DFT results

gas-phase ion-pair formation e⁻ + La(tBu)Cl2 → LaCl2⁻ + tBu⁺ + e⁻
functional: ωB97M-V//ωB97X-D3(BJ)
remark: not checked against measurements
thermodynamic threshold (T = 0 K): 7.92 eV

gas-phase reaction Hf(NMe2)3(NEtMe) → HfH(NMe2)3 + MeN=CHMe
functional: transition-state theory on ωB97M(2)//PBE0-D3(BJ)
remark: not checked against measurements; the saddle lies below the separated products
log10 of the high-pressure-limit unimolecular rate constant k∞ in s⁻¹ at 200 °C: -5.2
log10 of the high-pressure-limit unimolecular rate constant k∞ in s⁻¹ at 300 °C: -2.0
log10 of the high-pressure-limit unimolecular rate constant k∞ in s⁻¹ at 400 °C: 0.3

gas-phase dissociative electron attachment e⁻ + FeCpH(CO)2 → FeH(CO)2 + Cp⁻
functional: ωB97M-V//ωB97X-D3(BJ)
remark: not checked against measurements; the double hybrid and the other functionals disagree; a ground state's spin is unsure
thermodynamic threshold (T = 0 K): 2.17 eV

amorphous Al2O3 with 7.2 F per nm², ligand transfer F* + Hacac → acac* + HF, which hands acac to a top Al atom (originally bonded to 2 O and 2 F), 1.11 nm² cell
functional: r2SCAN+rVV10
remark: this method missed its lab check on barriers; a higher saddle may lie on the way; one patch of a glass that a learned potential made; the barrier may be largely the molecule's release from another site; the surface is metastable, as it has a lower form
barrier height measured from the adsorbed state: 1.28 eV
E_TS − E_separated reactants: -0.47 eV
reverse reaction barrier with the products still adsorbed: 0.07 eV